DFT results

Compound; Space group; Functional; Bulk modulus [GPa]; experiment
ZrCoSi2; P4/mmm; PET-OMat-S (machine-learned potential); 133; -
ordered Cd₀.₂₅Zn₀.₇₅Te; P-43m; PBEsol; 48; -
PbSnZr₂O₆; R3m; SevenNet-0 (machine-learned potential); 102; -
ordered In₀.₇₅Ga₀.₂₅H₃; R-3m; SevenNet-0 (machine-learned potential); 21; -
BaPbO₂; R-3m; MACE-MPA-0 (machine-learned potential); 39; -
akimotoite (MgSiO3); R-3; r²SCAN; 212; bulk modulus = 212 GPa (ilmenite structure, 298 K, adiabatic)
TaNbC2; P-3m1; MACE-MPA-0 (machine-learned potential); 358; -
double perovskite LiSr₂ReO₆; Fm-3m; PBEsol; 104; -